1. bare tetragonal SrTiO3(001), SrO-ended, surface Sr atom (bonded to 8 O; 0.2 Å below the surface's top heavy atom; one of 8 alike): PBEsol ΔSCF on r²SCAN+rVV10 geometries (remark: its lab check passed, but had no case like this; the real surface's full reconstruction is left out) core-level Sr 3d5/2 binding-energy shift (relative to the substrate's own line) 0.84 eV